First-principles data

hydroxylated monoclinic ZrO2(-111), with 4.5 bridging OH per nm², reaction [C4H9S]* + Ru(EtCp)2 → EtCp* + [C4H9S]Ru(EtCp)* (Ru(EtCp)2 = bis(ethylcyclopentadienyl)ruthenium) at a full inhibitor layer of butanethiol (bound by BuSH + OH* → C4H9S* + H2O; 3.0 per nm²), less one molecule per cell,, 1.33 nm² cell, gas at 10 Pa; transition-state theory on r2SCAN+rVV10 (remark: not checked against measurements; from a constrained structure, not a true saddle; with estimated vibrations); log10 of the prefactor of the reaction from the adsorbed state in s⁻¹ (250 °C): 12.5; log10 of the rate constant of the reaction from the adsorbed state in s⁻¹ (250 °C): -7.6
amorphous SiO2 of ordinary density, built by bond switching, one CO molecule; PBE0-D3(BJ) on r2SCAN+rVV10 geometries (remark: not checked against measurements; the glass is a bond-switching model); barrier to permeation (highest point of the easiest path through the glass, relative to the free gas, median over 5 cells): 0.72 eV; barrier to diffusion (highest point of the easiest path through the glass, relative to the lowest site, median over 5 cells): 1.01 eV
low-density a-InGaZnO4 (ρ = 5.53 g/cm³), O atom (bonded to 1 Ga and 3 Zn; 3.59 Å from the defect) at an O vacancy holding one H (charge -1; as H on metal; the missing O was bonded to 1 Ga and 2 Zn; nearest metals Zn at 1.8 Å, Zn at 2.5 Å, Ga at 2.7 Å, Zn at 3.4 Å and Ga at 3.8 Å); LAK on r2SCAN geometries (remark: such values missed their lab check; a learned potential made the glass; metals trap two of the electrons, and in HSE06 such forms are almost never as stable as charge +1); quadrupole coupling C_Q of ¹⁷O: 1.66 MHz
In-Ga-Zn oxide (amorphous, 1:3:2 metal atomic ratio), Zn atom (bonded to 4 O at 1.90 to 2.02 Å), defect-free, quenched sample 7; HSE06 on r2SCAN geometries (remark: such values missed their lab check; a learned potential made the glass); quadrupole coupling C_Q of ⁶⁷Zn: -17.6 MHz
amorphous Si3N4 with 4.3 NH2 and 4.3 NH per nm², reaction N-H* + HfCl4 → N-HfCl3* + HCl at a full inhibitor layer of benzotriazole (bound by benzotriazole + NH2* → C6H4N3* + NH3; 3.4 per nm²), less one molecule per cell,, 1.16 nm² cell, gas at 10 Pa; transition-state theory on HSE06-D3(BJ)//r2SCAN+rVV10 (remark: not checked against measurements; from a constrained structure, not a true saddle; its edge-sharing tetrahedra may be unusually reactive; one patch of a glass that a learned potential made; the slab has a lower form; with estimated vibrations); log10 of the net rate per site in s⁻¹, ignoring competing reactions (150 °C): -2.5; log10 of the net rate per site in s⁻¹, ignoring competing reactions (250 °C): 0.7; log10 of the net rate per site in s⁻¹, ignoring competing reactions (350 °C): 0.8
gas-phase oxidative addition of H2 to Ru(CO)3 to form RuH2(CO)3; ωB97M-V//ωB97X-D3(BJ); Eckart tunneling factor at the highest transition state (100 °C): 1; Eckart tunneling factor at the highest transition state (200 °C): 1; Eckart tunneling factor at the highest transition state (300 °C): 1; Eckart tunneling factor at the highest transition state (400 °C): 1
α-alumina (R-3c, No. 167), Cu replacing Al (CuAl), neutral, 2 unpaired electrons; DFT-PBEsol; distance from Cu to O (the 3 nearest O): 1.94 Å; stretching force constant between Cu and O (the 3 nearest O): 6.9 eV/Å²; distance from Cu to O (the 4th to 6th nearest O): 2.03 Å; stretching force constant between Cu and O (the 4th to 6th nearest O): 3.6 eV/Å²
the gas-phase addition WOCl4 + NH3 → W(NH2)(OH)Cl4; ωB97M-V//ωB97X-D3(BJ) (remark: not checked against measurements); activation enthalpy at 298 K (from separated reactants, singlet path): 123.8 kJ/mol
bare W(110), reaction CF3C2H4SH → C3H4F3S* + H* (by C-H scission), 1.13 nm² cell, gas at 10 Pa; transition-state theory on rev-vdW-DF2//r2SCAN+rVV10 (remark: this method missed its lab check on sticking probabilities; with estimated vibrations); log10 of the rate constant of the reaction from the adsorbed state in s⁻¹ (250 °C): 6.9
hexagonal lanthanum oxide (P-3m1, No. 164), interstitial H atom adjacent to interstitial O (H_i–O_i), in its lowest form at each charge; DFT (r2SCAN) (remark: not checked against measurements); lowest principal value of the elastic dipole (positive if it expands the crystal) (charge +1, Fermi level at the valence band top): 9.1 eV; middle principal value of the elastic dipole (positive if it expands the crystal) (charge +1, Fermi level at the valence band top): 16.1 eV; highest principal value of the elastic dipole (positive if it expands the crystal) (charge +1, Fermi level at the valence band top): 20.9 eV
ionizing electron–Si(CF3)4 collision producing Si(CF3)3 + CF3⁺ + 2e in the gas phase; ωB97M-V//ωB97X-D3(BJ) (remark: not checked against measurements); thermochemical threshold energy at 0 K: 12.56 eV
hydroxylated m-HfO2(-111) with terminal and bridging OH coverages of 2.3 and 2.3 nm⁻², Hf atom (in C6H17HfN2; bonded to H and 2 N, and to 2 O of the surface) of the adsorbed product of the step O-Hf(NEtMe)3* → O-HfH(NEtMe)2* + MeN=CHMe (earlier: Hf(NEtMe)4 binds at O-H and loses NEtMe as HNEtMe), coverage 0.76 per nm²; PBEsol ΔSCF on r2SCAN+rVV10 geometries (remark: not checked against measurements; the product may have lower forms; less sure for a transition metal in a compound); core-level Hf 4f7/2 binding-energy shift (relative to Hf bonded to 4 N in gaseous Hf(NEtMe)4): 0.39 eV
N segregated at the Σ3 (112)[1-10] symmetric tilt grain boundary in fcc Rh, one solute atom per 0.71 nm²; RPBE (remark: only its sign in r2SCAN was checked against measurements); Rice-Wang change in the work of separation per solute atom (negative if embrittling) (solute left where the cleavage finds it): -1.14 eV
bare (111)-oriented copper surface, ordered monolayer of the amine C18H39N (R-NH2 → RNH2*, R = octadecyl), 5.21 molecules per nm², 2 per cell; BEEF-vdW on rev-vdW-DF2 geometries (remark: not checked against measurements); reaction energy per molecule (from the uncoated surface and the gas, negative if favourable): -1.39 eV; work function of the uncoated surface: 4.99 eV
anatase-type TiO2, (001) film clamped to the lattice of SrVO3, space group I41/amd, the ideal anatase cell's axes a ≤ b; r2SCAN+rVV10 (remark: this method missed its lab check; r2SCAN+rVV10 missed a lab check of how strain shifts anatase's soft mode); soft-mode frequency along a: 210 cm-1; soft-mode frequency along b: 210 cm-1; soft-mode frequency along c: 349 cm-1; soft-mode share of the ionic permittivity along a: 0.91; soft-mode share of the ionic permittivity along b: 0.91; soft-mode share of the ionic permittivity along c: 1
YAG (YAG), interstitial Mo atom (Mo_i); hybrid DFT (HSE06) (remark: a lower state may be missing; a further charge may be stable; the carriers may be the host's own; a charge may not be stable; this method missed its lab check); highest stable charge: 6 e